Computed values

[linear response in PBEsol] ZrAl (space group P4/mmm): electron-phonon coupling strength = 0.52